DFT results

crystal; symmetry; case; theory; remark; magnetic moment [μB per atom]
niobium chromium selenide (NbCr₂Se₆); C2/m; atomically thin sheet, 2 layers; r²SCAN; -; 0.58
Fe-Pd-Ni compound Fe₂PdNi₆; C2/m; (0 0 1) facet, 14.3 Å film; PBEsol; -; 1.10
Zr-Ru-Co compound Zr₅RuCo₄; P4/mmm; (1 1 0) facet, 6.7 Å film; PBEsol; -; 0.03
strontium cobalt technetium oxide (Sr₂CoTcO₆); I4/m; (1 0 0) facet, 10.9 Å film; N12; not the ground state; 0.20
manganese hafnium tungsten oxide (Mn₂HfWO₈); Cmmm; (0 1 0) facet, 3.5 Å film; r²SCAN; not the ground state; 0.67
Ta-Nb compound TaNb₈; -; (100)-oriented slab, about 10 Å thick, with Cr for the outermost Nb; PBEsol; -; 0.69
NaCl-type cerium monoantimonide(0 0 1) surface; -; 15.7 Å film; r²SCAN; doubtful; 0.50
Fe-Al compound Fe₅Al₂; R-3m; -; PBEsol; -; 1.42
TiAg2Al; P4/mmm; -; r²SCAN; -; 0.31
Co-Pd-Ni compound CoPdNi; C2/m; (1 0 0) facet, 21.3 Å film; HSE06; -; 1.09
U-Ru-Rh-Sn compound U₃RuRh₂Sn₃; P-6; -; PBEsol+SOC; -; 0.53
neodymium monotelluride; -; (001)-oriented slab, about 10 Å thick, with La for the outermost Nd; PBEsol+U; doubtful: the run may have ended in a false, metastable or unconverged electronic or spin state; 0.69